DFT results

- ordered CuIn<sub>0.5</sub>Ga<sub>0.5</sub>S<sub>2</sub> (I-4), using the Cu<sub>2</sub>InGaSe<sub>4</sub> cell parameters: r2SCAN+D3(BJ) theoretical energy band gap 0.24 eV
- Mg<sub>2</sub>Sn<sub>3</sub>O<sub>8</sub> (C2/m): DFT-r2SCAN theoretical energy band gap 3.13 eV
- Fe<sub>8</sub>Co<sub>2</sub>AlSn (I4/mmm): PBEsol+DMFT theoretical energy band gap 0.00 eV
- MgVPb (P4/nmm), at 4 GPa: HSE12s+SOC theoretical energy band gap 0.00 eV
- RbKCdS<sub>2</sub> (I-4m2): evGW0@r2SCAN theoretical energy band gap 2.50 eV
- B<sub>2</sub>PSb (R3m): r2SCAN+rVV10 theoretical energy band gap 0.38 eV
- ordered Rb<sub>0.5</sub>Na<sub>0.5</sub>TaO<sub>3</sub> (Fm-3m): DFT (LDA) theoretical energy band gap 2.10 eV
- GeSi5 (Imm2), -0.75% uniaxial strain along [010]: SOGGA11-X theoretical energy band gap 2.65 eV
- HfZrN<sub>2</sub>O (I4mm), +0.5% [110] uniaxial strain: DFT-HSE06 theoretical energy band gap 2.58 eV
- NiCu<sub>2</sub> (P-3m1), +2.25% uniaxial deformation along [11-20], cell otherwise fixed: DFT-HSE06 theoretical energy band gap 0.00 eV
- Al<sub>3</sub>P<sub>2</sub>As (I-4m2), under 1 GPa: DD-RSH-CAM theoretical energy band gap 2.24 eV
- HfVAl<sub>2</sub> (I4/mmm): MS2 theoretical energy band gap 0.00 eV
- PbZn<sub>4</sub>Te<sub>5</sub> (Imm2): DFT-PBEsol theoretical energy band gap 1.04 eV
- ordered Ba<sub>0.5</sub>Sr<sub>0.5</sub>Y<sub>2</sub>O<sub>4</sub> (F-43m): DD-PBE0 theoretical energy band gap 6.02 eV
- SrKTlO<sub>2</sub> (C2/m): optB88-vdW theoretical energy band gap 2.02 eV
- Ba<sub>2</sub>N<sub>2</sub>H (C2/c): HISS theoretical energy band gap 0.00 eV
- Ba<sub>3</sub>AlO (Pm-3m): DFT-HSE06 theoretical energy band gap 0.00 eV
- LiMn2GaO4 (I-42m): TASK (remark: not the ground state) theoretical energy band gap 1.24 eV
- Ba3Al4O9 (R-3m): r2SCAN+rVV10 theoretical energy band gap 4.68 eV
- NbB<sub>4</sub> (Immm): DFT (LDA) theoretical energy band gap 0.00 eV
- CdGeP<sub>2</sub> (P-4m2), using the ZnGeP<sub>2</sub> cell parameters: optB86b-vdW theoretical energy band gap 0.00 eV [experiment: unstrained CdGeP2 (chalcopyrite, I-42d): band gap 1.72 eV]
- Si2C3 (C2/m): GFN1-xTB (tight binding) theoretical energy band gap 1.35 eV
- In<sub>5</sub>GaAs<sub>2</sub>Sb<sub>4</sub> (C2), (001) biaxial strain, ε<sub>∥</sub> = +4.5%, ε<sub>⊥</sub> = 0: SOGGA theoretical energy band gap 0.00 eV
- Cd<sub>2</sub>Zn<sub>4</sub>SeS<sub>5</sub> (P1), +3% [001] uniaxial strain: PBEsol+D3 theoretical energy band gap 1.66 eV